Calculations on a 2D form of WS₂ (-0.5% in-plane biaxial strain) with PET-MAD-S 1.6+D3(BJ) (machine-learned potential) yield a strain energy per atom of 0.917 meV atom⁻¹ and a mean in-plane 2D stress (positive = tensile) of -1.009 N/m.

With PET-OMAD-S (machine-learned potential), we obtain for SnSi5C4Ge2 [P3m1] (+1.5% biaxial strain in the (10-10) plane, other dimensions held) a strain energy per atom of 6.447 meV atom⁻¹ and a mean in-plane stress (negative in compression) of 4.458 GPa.

With GGA-PBE, we obtain for CdTe (biaxially strained by +1% in the (111) plane) a strain energy per atom of 1.260 meV atom⁻¹ and a mean in-plane stress (negative in compression) of 0.649 GPa.

Calculations on tetragonal Pt₂Si (biaxially strained by +3.6% in the (110) plane) with MACE-MPA-0 (machine-learned potential) (remark: doubtful) yield a strain energy per atom of 27.19 meV atom⁻¹ and a mean in-plane stress (negative in compression) of 7.980 GPa.

Calculations on GaAl2PAs2 [P3m1] (+2.25% biaxial strain in the (0001) plane, other dimensions held) with GGA-PBE yield a strain energy per atom of 11.64 meV atom⁻¹ and a mean in-plane stress (negative in compression) of 3.536 GPa.

With PET-MAD-S 1.6 (machine-learned potential), we obtain for NbTa₂HfC₄ [Cm, No. 8] ((001) plane strained biaxially by -2.25%, remaining dimensions unchanged) a strain energy per atom of 24.42 meV atom⁻¹ and a mean in-plane stress (negative in compression) of -16.09 GPa.

Calculations on Ta₃CN₂ [Amm2, No. 38] (biaxially strained by +1.5% in the (010) plane) with GGA-PBEsol yield a strain energy per atom of 9.705 meV atom⁻¹ and a mean in-plane stress (negative in compression) of 8.912 GPa.

With rigid-ion Morse (force field), we obtain for ordered Ba₀.₇₅Sr₀.₂₅O [Pm3̄m, No. 221] (applied [110]–[001] shear of +1.5%) a strain energy per atom of 0.267 meV atom⁻¹ and a τ of 0.286 GPa.

Calculations on WNi [P4/mmm, No. 123] (applied [100]–[001] shear of +3.6%) with SevenNet-l3i5 (machine-learned potential) yield a strain energy per atom of 8.049 meV atom⁻¹ and a τ of 5.400 GPa.

Calculations on Al₅CuAg₄ [P6̄m2, No. 187] (-1.5% strain applied along the [0001] axis) with PET-MAD-S 1.6 (machine-learned potential) yield a strain energy per atom of 1.300 meV atom⁻¹ and a stress along the uniaxial loading direction (positive for tension) of -1.708 GPa.

With PBE+D3(BJ), we obtain for monoclinic In₂Ge₂O₇ (-0.5% strain applied along the [001] axis) a strain energy per atom of 0.130 meV atom⁻¹ and a stress along the uniaxial loading direction (positive for tension) of -0.618 GPa.

Calculations on AgCoMn₂Sb₂ [R3m, No. 160] (uniaxially strained by -3% along [112̄0], zero transverse strain) with MACE-MPA-0 (machine-learned potential) yield a strain energy per atom of 6.813 meV atom⁻¹ and a stress along the uniaxial loading direction (positive for tension) of -3.866 GPa.

Calculations on CdPb₃Se₄ [C2/m, No. 12] (biaxially strained by +1.5% in the (100) plane) with GGA-PBE yield a strain energy per atom of 2.722 meV atom⁻¹ and a mean in-plane stress (negative in compression) of 1.000 GPa.

Calculations on ordered Ga₀.₅Al₀.₅P₀.₅Sb₀.₅ [R3m, No. 160] (biaxially strained by -2.25% in the (0001) plane) with MACE-MPA-0 (machine-learned potential) yield a strain energy per atom of 10.14 meV atom⁻¹ and a mean in-plane stress (negative in compression) of -2.934 GPa.

With PET-OMAD-S+D3(BJ) (machine-learned potential), we obtain for a 2D form of GaAsP₂ (uniaxial Δa/a0 = +0.75%, with a the shortest lattice vector) a strain energy per atom of 0.263 meV atom⁻¹ and a uniaxial stress (tension positive) of 0.424 N/m.

Calculations on Al ((110) plane strained biaxially by -3.6%, remaining dimensions unchanged) with MEAM (force field) yield a strain energy per atom of 26.72 meV atom⁻¹ and a mean in-plane stress (negative in compression) of -7.872 GPa.

With PET-OMat-S (machine-learned potential), we obtain for Al₄AgNi₂Ru [R3̄m, No. 166] (biaxially strained by +1.2% in the (0001) plane) a strain energy per atom of 3.447 meV atom⁻¹ and a mean in-plane stress (negative in compression) of 3.355 GPa.

With MACE-MPA-0 (machine-learned potential), we obtain for willemite-II Si₃N₄ [I4̄3d, No. 220] (-2.4% strain applied along the [111] axis) a strain energy per atom of 9.136 meV atom⁻¹ and a stress along the uniaxial loading direction (positive for tension) of -12.63 GPa.

Calculations on TiSiO₄ [F4̄3m, No. 216] (biaxially strained by +0.75% in the (001) plane) with LAK yield a strain energy per atom of 0.554 meV atom⁻¹ and a mean in-plane stress (negative in compression) of 0.690 GPa.

Calculations on HfCl₄ [P2/c, No. 13] (biaxially strained by +0.75% in the (001) plane) with DFT-LDA yield a strain energy per atom of 0.275 meV atom⁻¹ and a mean in-plane stress (negative in compression) of 0.215 GPa.

Calculations on a 2D form of GeSe (-1.5% in-plane biaxial strain) with GGA-PBEsol yield a strain energy per atom of 4.757 meV atom⁻¹ and a mean in-plane 2D stress (positive = tensile) of -1.200 N/m.

With GGA-PBEsol, we obtain for ordered Ge₀.₅Si₀.₅O₂ [C222₁, No. 20] (uniaxially strained by +2% along [001], zero transverse strain) a strain energy per atom of 0.784 meV atom⁻¹ and a stress along the uniaxial loading direction (positive for tension) of 0.926 GPa.

Calculations on NbHf₂IrO₈ [Cmm2, No. 35] (+1.2% strain applied along the [100] axis) with PET-OMat-S (machine-learned potential) yield a strain energy per atom of 2.030 meV atom⁻¹ and a stress along the uniaxial loading direction (positive for tension) of 4.410 GPa.

With PET-MAD-S 1.6 (machine-learned potential), we obtain for In₂Na₂S₃ [C2/m, No. 12] (biaxially strained by +0.8% in the (010) plane) a strain energy per atom of 0.636 meV atom⁻¹ and a mean in-plane stress (negative in compression) of 0.532 GPa.